* hexagonal Pd2 Y1 Zn3 (space group P6/mmm, #191): DFT (r2SCAN) width of the hyperbolic frequency range 0.00 eV, mean imaginary part of the interband dielectric function from 800 to 2500 nm 27
* triclinic C$_{20}$H$_{18}$N$_2$O$_8$ (space group P$\bar{1}$, #2): r2SCAN+rVV10 energy above hull (E$_{hull}$) 225 meV per atom, cohesive energy E$_c$ 5.11 eV atom⁻¹, mass per unit volume 1.57 g cm⁻³
* Y2RuAg (space group P4/mmm): DFT (r2SCAN) zz component of the Ag electric-field-gradient tensor in its principal axis system -2.07 ×10²¹ V/m², silver electric field gradient (EFG) asymmetry parameter 0.00
* tetragonal Al2 Pt9 Ta1 (space group P4/mmm, #123): DFT (r2SCAN) (remark: metallic, and in good metals electrons carry most of the heat) Pugh ratio (K/G) 2.55, v$_l$ 4.59 km/s, shear sound velocity 2.33 km/s, average sound velocity 2.61 km/s, Debye temperature 315 K, minimum lattice thermal conductivity κ$_{min}$ 0.84 W/(m K)
* Ba2CeScO6 (space group I4/m): hybrid DFT (HSE06) calculated E$_g$ (one spin channel) 4.54 eV
* tetragonal In1 Ir1 Mg2 (space group I$\bar{4}$m2, #119): DFT (r2SCAN) mean Bader atomic volume of magnesium 5.8 Å3, mean Bader atomic volume of iridium 33.6 Å3, mean Bader atomic volume of indium 24.1 Å3
* monoclinic As1 Cu1 Hf2 (space group P2$_1$/m, #11): DFT (r2SCAN) Drude plasma frequency 3.98 eV, Fermi-surface rms average of v$_F$ 4.54 ×10⁵ m/s, product of resistivity and mean free path 14.5 ×10⁻¹⁶ Ω m², ω$_p$,min 2.61 eV, maximum plasma frequency 5.51 eV, best-axis ρλ 7.44 ×10⁻¹⁶ Ω m²
* orthorhombic Mo5 V1 W6 (space group Immm, #71): DFT (r2SCAN) 400–700 nm absorption cross section per volume of a sphere in water in the small-particle limit 10 μm²/μm³, 700–1350 nm absorption cross section per volume of a sphere in water in the small-particle limit 4.3 μm²/μm³
* trigonal I6 Pa1 Ti1 (space group P$\bar{3}$1m, #162): r2SCAN+U+rVV10 occupation n_6d per Pa atom 2.5, occupation n_5f per Pa atom 1.9, occupied Pa 5f band centre relative to the VBM -1.02 eV, occupation n_3d per Ti atom 2.7, occupied Ti 3d band centre relative to the VBM -1.75 eV, occupation n_5p per I atom 5.2
* monoclinic Ba1 O17 Sc4 Si5 (space group P2$_1$/m, #11): DFT (r2SCAN) cell volume per atom 12 A^3/atom
* orthorhombic Ag1 Sb1 Zn1 (space group Aem2, #39): DFT (r2SCAN) ρλ figure of merit along the worst transport axis 151 ×10⁻¹⁶ Ω m²
* orthorhombic Ag1 Pt4 Zn8 (space group Pmm2, #25): DFT (r2SCAN) L* 82, a* 2, b* value 6, C* value in CIELAB color space 6
* Cr2TaO6 (space group P-31m): r2SCAN+U electronic density of states N(E$_F$) with SO coupling 0.50 per eV per atom
* tetragonal Ga5 Ni4 Rh1 (space group P4/mmm, #123): DFT (r2SCAN) mean atoms-in-molecules (AIM) charge on Ni -0.34 e, mean atoms-in-molecules (AIM) charge on Rh -0.68 e, mean atoms-in-molecules (AIM) charge on Ga 0.41 e
* Cs3TlTh2Te6 (space group C2/m): r2SCAN with spin–orbit coupling valence-band spin-splitting energy 0.00 meV, spin-splitting parameter α of the valence band 0.00 eV Å, SOC-induced conduction-band spin splitting 0.00 meV, coefficient α of the linear-in-k spin splitting in the conduction band 0.00 eV Å
* BaScNi4P4 (space group P4/mmm): DFT (r2SCAN) interband part of Im ε(ω) at a photon energy of 3 eV 8.5, interband part of Im ε(ω) at a photon energy of 5 eV 7.1
* tetragonal Gd1 Ru2 Si2 (space group I4/mmm, #139), recoil-free γ-ray resonance absorption by ruthenium-99: DFT (r2SCAN) Ru isomer shift relative to Ru metal -0.29 mm/s, Ru quadrupole coupling constant 0.48 mm/s, zz component of the Ru electric-field-gradient tensor in its principal axis system 6.22 ×10²¹ V/m², ruthenium electric field gradient (EFG) asymmetry parameter 0.00
* monoclinic Ga9 Ir2 (space group P2$_1$/c, #14): DFT (r2SCAN) mean atoms-in-molecules (AIM) charge on Ir -1.38 e, mean atoms-in-molecules (AIM) charge on Ga 0.31 e
* monoclinic Cu3 Rh1 Y3 (space group C2/m, #12): DFT (r2SCAN) formation energy per atom -0.4 eV atom⁻¹
* trigonal Mg1 O6 Pu1 Rh1 (space group P$\bar{3}$1c, #163): r2SCAN+U energy above hull (E$_{hull}$) 137 meV per atom, mass per unit volume 7.42 g cm⁻³
* monoclinic Li2 Na2 Np1 O4 (space group C2/m, #12): r2SCAN shifted to the HSE06 gap refractive index at 589 nm in a direction 22° from the a axis 1.73, n(589 nm) at 59° from c 1.84, n(589 nm, E nearly ⊥ ac) 1.84
* cubic Bi5 Cu1 S8 (space group F$\bar{4}$3m, #216): r2SCAN+rVV10 average electron effective mass 0.32 m₀
* trigonal Cl6 Li1 Rb1 Tc1 (space group P$\bar{3}$1c, #163): hybrid DFT (HSE06) calculated direct gap E$_g$^dir 3.31 eV
* monoclinic Ba2 Co4 La2 O11 (space group P2/m, #10): r2SCAN+U mean atoms-in-molecules (AIM) charge on Ba 1.58 e, mean atoms-in-molecules (AIM) charge on La 2.17 e, mean atoms-in-molecules (AIM) charge on Co 1.55 e, mean atoms-in-molecules (AIM) charge on O -1.24 e